Computed values

At the GGA-PBEsol level, tetragonal Ta₃Nb₂Rh in P4/mmm, tetragonal (+1.5% (001) biaxial strain) shows an electronic density of states near the Fermi level (within about 0.2 eV) of 0.810 states/eV per atom, a strain energy per atom of 7.060 meV per atom and a mean in-plane stress σ∥ (positive = tensile) of 4.734 GPa.